compound & case & functional & remark & result \\
\hline
bare α-Al2O3(0001) & ordered monolayer of the carboxylic acid C7HF5O2 (R-COOH → RCOO* + H*, R = pentafluorophenyl, H* on a surface anion), 2.56 molecules per nm², 1 per cell & optB88-vdW on rev-vdW-DF2 geometries & this kind of calculation missed its lab check; such changes were mostly too negative & work function change upon coating (vacuum level shift, no band bending) 0.12 eV \\
clean RuAl(110) surface & ordered monolayer of the phosphonic acid C10H6F17O3P (R-PO(OH)2 → RPO3H* + ½ H2, R = 1H,1H,2H,2H-perfluorodecyl), grafting density 2.28 molecules/nm², 2 per simulation cell & BEEF-vdW on rev-vdW-DF2 geometries & this kind of calculation missed its lab check; r2SCAN+rVV10's magnetism here may be an artefact; such changes were mostly too negative & overlayer-induced change in work function ΔW -1.28 eV \\
bare Pd(111) & ordered monolayer of the thiol C6H6S (R-SH → RS* + ½ H2, R = phenyl), 3.81 molecules per nm², 2 per cell & optB88-vdW on rev-vdW-DF2 geometries & this kind of calculation missed its lab check; r2SCAN+rVV10's magnetism here may be an artefact; such changes were mostly too negative; noisy by about 0.05 eV & overlayer-induced change in work function ΔW -1.60 eV \\
unpassivated (10-10) face of wurtzite ZnO & ordered monolayer of the carboxylic acid C13H10O2 (R-COOH → RCOO* + H*, R = biphenyl-4-yl, H* on a surface anion), grafting density 2.39 molecules/nm², 2 per simulation cell & BEEF-vdW on rev-vdW-DF2 geometries & this kind of calculation missed its lab check; such changes were mostly too negative & work function change upon coating (vacuum level shift, no band bending) -0.82 eV \\
TiO2 (anatase, (101) surface, no adsorbates) & ordered monolayer of the alcohol C10H5F17O (R-OH → RO* + H*, R = 1H,1H,2H,2H-perfluorodecyl, H* on a surface anion), grafting density 2.07 molecules/nm², 2 per simulation cell & BEEF-vdW on rev-vdW-DF2 geometries & this kind of calculation missed its lab check; such changes were mostly too negative & work function change upon coating (vacuum level shift, no band bending) -0.69 eV \\
uncovered (110) surface of SnO2 with the rutile structure & ordered monolayer of the thiol C6H5F9S (R-SH → RS* + H*, R = 1H,1H,2H,2H-perfluorohexyl, H* on a surface anion), grafting density 3.11 molecules/nm², 2 per simulation cell & optB88-vdW on rev-vdW-DF2 geometries & this kind of calculation missed its lab check; sensitive to the slab's thickness; such changes were mostly too negative & work function change upon coating (vacuum level shift, no band bending) 0.06 eV \\